## Cu2MoBr6 in R-3, rhombohedral, biaxially strained by +2.4% in the (0001) plane, cell otherwise fixed
r2SCAN+D3(BJ) results
density of states within about 0.2 eV of the Fermi level: 0.618 states/eV per atom
spin polarisation near the Fermi level: 98.84 %
largest spin moment on one atom: 2.007 μB
energy relative to the unstrained cell: 5.837 meV/atom
mean in-plane stress, positive in tension: 1.348 GPa

## Hf2Al in P63/mmc, hexagonal
PET-MAD-S 1.6 (machine-learned potential) results
shear modulus (Hill average): 61.45 GPa
Young's modulus (Hill average): 155.4 GPa
elastic constant C11: 195.7 GPa
elastic constant C12: 88.03 GPa
elastic constant C13: 51.07 GPa
elastic constant C33: 217.8 GPa

## KCuS in Pnma, orthorhombic
PET-OMAD-S (machine-learned potential) results
shear modulus (Hill average): 5.38 GPa
Young's modulus (Hill average): 14.68 GPa
Poisson's ratio (Hill average): 0.364
longitudinal speed of sound in a polycrystal: 3.111 km/s
transverse speed of sound in a polycrystal: 1.440 km/s
elastic Debye temperature: 157.7 K

## LiCu2Si in Fm-3m
WC results
density of states within about 0.2 eV of the Fermi level: 0.222 states/eV per atom
mean Fermi velocity: 10.68 10⁵ m/s

## Ga2AlN2As in Imm2, orthorhombic
PBEsol results
volume: 14 Å³ per atom

## Ca3AlN3 in P4/mmm, tetragonal
HSE06 results
density of states within about 0.2 eV of the Fermi level: 0.131 states/eV per atom

## L12 Mn3Ge in Pm-3m, cubic, -2.4% uniaxial strain parallel to [001]
HSE06 results
remark: doubtful
volume: 17 Å³ per atom

## Ca4Cu4SbAs3 in I4mm, tetragonal
HSE06 results
volume: 21 Å³ per atom

## ordered Cd0.25Hg0.75Te in Amm2, orthorhombic, +5.4% shear, axes [001] and [100]
Stillinger-Weber (force field) results
lowest optical phonon at the zone centre (negative if imaginary): 39.41 cm⁻¹

## In2SnTe5 in P1
PBEsol results
remark: doubtful: the gap is so narrow that the bands may be inverted
electron effective mass: 0.35 electron masses

## Lu2PbI2 in R-3m, rhombohedral, (0001) in-plane biaxial strain of -2.25%
r2SCAN+D3(BJ) results
remark: without LO-TO splitting
highest zone-center phonon: 149 cm⁻¹

## TiMoPt2Al4 in Pmmm, orthorhombic
AM05 results
formation energy: -0.6 eV per atom

## Zr3Nb3Ir2 in R32, rhombohedral
LDA results
remark: doubtful: it includes the strain energy of another functional's geometry
formation energy: -0.4 eV per atom

## Pd2Au in C2/c, monoclinic
PET-OMAD-S (machine-learned potential) results
energy relative to the I4/mmm structure: 10.19 meV/atom

## ZrTiN2O in C2/m, monoclinic
HSE06 results
highest zone-centre vibration of the computed cell: 692.9 cm⁻¹

## Cd2Zn4Se3Te3 in P3m1, trigonal
PET-OMAD-S (machine-learned potential) results
volume: 27 Å³ per atom